Calculations on LaNi4CuGa2 [R-3m] with r2SCAN meta-GGA yield a hyperbolic bandwidth of 0.00 eV and an avg. Im ε_inter for λ from 800 to 2500 nm of 44.